First-principles data

GGA-PBEsol gives the band of the bend of CH bonded to two C and Ru (mixed with the C-C stretch of CH bonded to two C and Ru; the 3rd highest in wavenumber of 5 such; 2 modes per cell) at the reacting site before the step O-Ru(C5H5)* + H2O + H2O → O-Ru(OH)* + CpH + H2O (earlier: RuCp2 binds at O-H and loses Cp as CpH) on α-cristobalite SiO2(101) with 4.9 single silanols per nm² (1.6 nm² cell) (remark: not checked against measurements; rough, from few k-points) an in-plane infrared intensity I_x + I_y per cell of 1.3 km/mol.